Computed values

r²SCAN run on pyrite-type ZnS2 finished: effective LO phonon energy ħω_LO = 29 meV